- ScIn3 on diamond(111): r2SCAN with HSE06 band edges (remark: this method failed its lab check) electron injection barrier 4.24 eV, hole injection barrier 1.06 eV
- ZnPdF<sub>6</sub>(0001) covered by Hf<sub>3</sub>AlN(010): r2SCAN+rVV10 (remark: this method failed a lab check: work of separation) W<sub>sep</sub> 7.51 J m-2
- Ag(111)/AlF<sub>3</sub>(01-12) stack: r2SCAN+rVV10 with HSE06 band edges (remark: this method failed a lab check: a barrier's change between two metals on one substrate) electron injection barrier 1.87 eV, hole injection barrier 8.87 eV
- ErSi–InGaAs<sub>2</sub>(001) interface: r2SCAN with HSE06 band edges (remark: this method failed a lab check: a barrier's change between two contacts on one III–V crystal; this method failed a lab check: a barrier's change between two nitrides or other such compounds on Si or Ge; 4f levels left out) electron injection barrier -0.32 eV, hole injection barrier 0.84 eV
- VPt–c-BN(110) interface: r2SCAN with HSE06 band edges (remark: this method failed its lab check) electron injection barrier 3.16 eV, hole injection barrier 2.62 eV
- MgCN<sub>2</sub>(01-12)/RbHoSe<sub>2</sub>(10-11) heterojunction: r2SCAN+rVV10 with HSE06 band edges (remark: 4f levels left out) VBM of MgCN<sub>2</sub> relative to RbHoSe<sub>2</sub> -0.54 eV, CBM of MgCN<sub>2</sub> relative to RbHoSe<sub>2</sub> 1.92 eV
- Sc<sub>2</sub>Pt–InGaP<sub>2</sub>(001) interface: r²SCAN interface energy per unit area -0.77 J m-2
- Ag<sub>2</sub>ZnSnS<sub>4</sub>(001)/BP(110) heterojunction: r2SCAN+rVV10 with HSE06 band edges VBM of Ag<sub>2</sub>ZnSnS<sub>4</sub> relative to BP 0.48 eV, CBM of Ag<sub>2</sub>ZnSnS<sub>4</sub> relative to BP -0.14 eV
- Al_Si substitutional defect at the Si(001)-SiO<sub>2</sub> interface, graded-interface model, 0.42·10¹⁴ at./cm²: r²SCAN (remark: includes band bending; an idealized interface; this method failed its lab check) dopant-induced potential step at the SiO<sub>2</sub>/Si interface (positive when SiO<sub>2</sub> bands rise relative to Si) 0.28 eV
- SrSnO<sub>3</sub>/CaSnO<sub>3</sub> on CaSnO<sub>3</sub>(001): a dielectric-dependent hybrid + spin-orbit coupling (remark: this method failed a lab check: barrier for electrons) CBM of CaSnO<sub>3</sub> relative to SrSnO<sub>3</sub> 0.453 eV
- Ga–AlGaN<sub>2</sub>(0001) interface: r2SCAN with HSE06 band edges (remark: this method failed its lab check) electron injection barrier 1.58 eV, hole injection barrier 2.61 eV
- ZrN–4H-SiC(000-1) interface: r2SCAN with HSE06 band edges (remark: this method failed its lab check) electron injection barrier 0.75 eV, hole injection barrier 2.39 eV
- P21/m ZrTe3(001) on P-3m1 Nd2O2Se(01-11): r2SCAN+rVV10 d<sub>min</sub> (film–substrate) 3.43 Å, interfacial dipole -0.10 eV
- Pt(111) on ZrSiO4(101) (zircon structure): r2SCAN+rVV10 with HSE06 band edges electron injection barrier 4.11 eV
- In(101)–ilmenite-type MgTiO<sub>3</sub>(10−14) interface: r2SCAN+rVV10 metal–substrate distance 2.12 Å
- Zn<sub>0.125</sub>Mg<sub>0.875</sub>S<sub>0.625</sub>Te<sub>0.375</sub>/Zn<sub>0.8125</sub>Cd<sub>0.1875</sub>Se<sub>0.1875</sub>Te<sub>0.8125</sub> on GaSb(001): HSE06 + spin-orbit coupling CBM of Zn<sub>0.8125</sub>Cd<sub>0.1875</sub>Se<sub>0.1875</sub>Te<sub>0.8125</sub> relative to Zn<sub>0.125</sub>Mg<sub>0.875</sub>S<sub>0.625</sub>Te<sub>0.375</sub> -0.270 eV, VBM of Zn<sub>0.125</sub>Mg<sub>0.875</sub>S<sub>0.625</sub>Te<sub>0.375</sub> relative to Zn<sub>0.8125</sub>Cd<sub>0.1875</sub>Se<sub>0.1875</sub>Te<sub>0.8125</sub> -0.797 eV, theoretical band gap E<sub>g</sub> of Zn<sub>0.125</sub>Mg<sub>0.875</sub>S<sub>0.625</sub>Te<sub>0.375</sub> 2.733 eV, theoretical band gap E<sub>g</sub> of Zn<sub>0.8125</sub>Cd<sub>0.1875</sub>Se<sub>0.1875</sub>Te<sub>0.8125</sub> 1.665 eV